Simulation summary

According to r²SCAN+rVV10, beta-vanadium(V) oxide has a net magnetization of 0.00 μ_B/atom.

At the PBE level, BaCaKO5Ta (space group P4/nmm, tetragonal) shows a calculated Eg (direct) of 3.38 eV.

According to r²SCAN+rVV10, AgKS (space group P6_3/mmc, hexagonal) has a formation enthalpy of -0.79 eV atom⁻¹.

At the r²SCAN+rVV10 level, I14Ti3Tl3 (space group P-1, triclinic) shows a formation enthalpy of -0.79 eV atom⁻¹.

According to r²SCAN with independent particles and HSE06's gap, where absorption reaches 1 per μm, AgF4Li (space group C2/m, monoclinic) (gap: HSE06, wavelength: 589, thickness: 500) (remark: by direct transitions alone, 0.32 eV above the indirect gap) has an optical absorption edge taken at α = 1 μm⁻¹ of 3.23 eV.

According to r²SCAN+rVV10, EuB2O3F2 (space group Pnc2) has a formation enthalpy of -3.17 eV atom⁻¹.

At the r2SCAN level, InRbTe2 (space group I4/mcm, tetragonal) shows a ρ of 5.06 g cm⁻³, an energy above the convex hull of competing phases of -67 meV per atom and an atomization energy per atom of 2.83 eV atom⁻¹.

According to PBE, B2Rh5Sc3 (space group P4/mbm, tetragonal) has a ρ of 7.95 g cm⁻³, an energy above the convex hull of competing phases of -42 meV per atom, an atomization energy per atom of 6.23 eV atom⁻¹ and a density of states at the Fermi level of 0.38 per eV per atom.

According to r2SCAN, CoO5PV (space group C2/c, monoclinic) has a V/N of 11.0 A^3/atom.

According to r2SCAN, Ag2CdO2 (space group P41212) has a ρ of 7.37 g cm⁻³, an energy above the convex hull of competing phases of 20 meV per atom and an atomization energy per atom of 3.07 eV atom⁻¹.

According to r²SCAN+rVV10, lead selenide (space group P4/nmm, tetragonal) has a ρ of 8.39 g cm⁻³ and an atomization energy per atom of 3.40 eV atom⁻¹. When PbSe (Fm-3m) is measured, the cohesive energy is 523 kJ/mol (heats of formation). When PbSe (clausthalite, Fm-3m) is measured, the density is 8.269 g/cm³ (X-ray).

According to r²SCAN+rVV10, AgAuF6 (space group Ia-3, cubic) has a net magnetization of 0.00 μ_B/atom.

At the PBE level, silver selenide (space group I-4m2, tetragonal) shows a ρ of 3.57 g cm⁻³, an energy above the convex hull of competing phases of 78 meV per atom and an atomization energy per atom of 2.57 eV atom⁻¹. Experimentally, Ag2Se (P212121) has a density of 8 g/cm³ and a cohesive energy of 2.91 eV per atom (heats of formation).

According to r2SCAN, Ag2Ga6Pd (space group P-3m1, trigonal) has a net magnetization of 0.00 μ_B/atom.

According to r²SCAN+rVV10, HoS3Si (space group R-3, rhombohedral) has a V/N of 23.3 A^3/atom.

According to r2SCAN, CdHg3S4 (space group P3_121, trigonal) has a formation enthalpy of -0.33 eV atom⁻¹.

At the PBE level, potassium tetraselenoantimonate (space group I-43m, cubic) shows a ρ of 3.40 g cm⁻³, an energy above the convex hull of competing phases of -6 meV per atom and an atomization energy per atom of 2.84 eV atom⁻¹.

According to r²SCAN+U, Ba2FeO4 (space group P2_1/c, monoclinic) has a V/N of 17.0 A^3/atom.

According to r²SCAN, on the structure from r²SCAN, of the electrons alone, at long wavelengths, Ag2C6CuN6Na3 (space group C2/m, monoclinic) has an index of refraction computed with r²SCAN of 1.725 and a Δn (r2SCAN) of 0.109.

According to HSE06, Cl6HfPb (space group P-31c, trigonal) has a calculated Eg (direct) of 4.43 eV.

According to r2SCAN, F6IrZn (space group R-3, rhombohedral) has a V/N of 12.4 A^3/atom.

According to r²SCAN+rVV10, CsScTe2 (space group R-3m) has a V/N of 35.4 A^3/atom.

According to r²SCAN+U, CoGeF8 (space group P21/c) (remark: the magnetic order is undecided) has a max. atomic moment of 2.27 μ_B, a μ0M of 0.00 T and a lowest energy among non-FM spin configurations, referenced to FM of -1 meV per magnetic atom.

According to PBE, F6MnSn (space group R-3, rhombohedral) has a ρ of 3.66 g cm⁻³, an energy above the convex hull of competing phases of -20 meV per atom and an atomization energy per atom of 4.20 eV atom⁻¹. In experiments on it, the density is 3.98 g/cm³ (LiSbF6 type, pycnometry).

At the r²SCAN+U level, Y2MgMnO6 (space group P21/c) shows a V/N of 10.9 A^3/atom.

At the PBE level, NiScSi3 (space group Cmmm, orthorhombic) shows a formation enthalpy of -0.63 eV atom⁻¹.

At the r²SCAN+rVV10 level, AgFeI4 (space group I-42m, tetragonal) shows a formation enthalpy of -0.30 eV atom⁻¹.

According to r2SCAN, As2Co2K (space group I4/mmm, tetragonal) has a ρ of 5.33 g cm⁻³, an energy above the convex hull of competing phases of -53 meV per atom, an atomization energy per atom of 3.58 eV atom⁻¹ and a density of states at the Fermi level of 0.36 per eV per atom.

At the r²SCAN+U level, trivanadium heptoxide (space group P2_1/m, monoclinic) shows a V/N of 15.2 A^3/atom.

According to r²SCAN+rVV10, Cu2GaTe3 (space group Imm2, orthorhombic) has a V/N of 26.0 A^3/atom.

At the r2SCAN level, Ir6MoW2Zn (space group Pm, monoclinic) (NM calculation) shows a shear modulus G of 136 GPa and a modulus of elasticity in tension of 357 GPa.

At the r²SCAN+rVV10 level, Ag2Ba3BrO5 (space group P4/mmm, tetragonal) shows a V/N of 19.2 A^3/atom.